1. BaGdO₃ (R3̄c), (101̄0) facet, 7.1 Å film: r²SCAN ionization energy 5.0 eV
2. PbCd₂Se₃ (C2/c), (010) facet, 18.5 Å film: HSE ionization energy 4.9 eV
3. VAlO₃ (P2₁/m), (100) facet, 4.9 Å film: r²SCAN+D3(BJ) (remark: not the ground state) ionization energy 4.8 eV
4. ordered InSe₀.₅S₀.₅ (Pmn2₁), (110) facet, 11.4 Å film: vdW-DF3-opt1 ionization energy 5.8 eV
5. Cd₂Hg₂STe₃ (Cm), (010) facet, 9.0 Å film: GGA-PBEsol ionization energy 5.2 eV
6. SrCuInS₃ (P2₁/m), (001) facet, 8.1 Å film: PBEsol+U ionization energy 5.1 eV
7. SnGeSSe₃ (Cm), 2D sheet, 2 layers: rVV10 (remark: doubtful) ionization energy 5.8 eV
8. MgZnSe2 (Pna21), (100) surface, 10.6 Å film: r²SCAN ionization energy 6.2 eV
9. MgZn₅O₆ (C2/m), (100) facet, 6.4 Å film: GGA-PBEsol ionization energy 5.1 eV
10. Cs₂YbCl₄ (I4/mmm), (100) facet, 5.3 Å film: GGA-PBEsol ionization energy 2.0 eV
11. Gd2O3, (11-20) film, about 7 Å thick, with La for the outermost Gd: HISS ionization energy 5.0 eV
12. barium hexafluorotitanate, (112̄0) thin film, about 7 Å thick, with Cl for the outermost F: r²SCAN ionization energy 8.4 eV
13. AgCrO3F (C2/m), sheet, 2 layers: HSEsol ionization energy 8.8 eV
14. TlCdBr₃ (Pnma), (001) facet, 15.2 Å film: HSE ionization energy 6.9 eV
15. Rb₃BAs₂ (C2/c), (110) facet, 19.5 Å film: HISS ionization energy 3.1 eV
16. Cd₂Zn₃S₄Se (Imm2), (100) facet, 5.9 Å film: HISS ionization energy 6.7 eV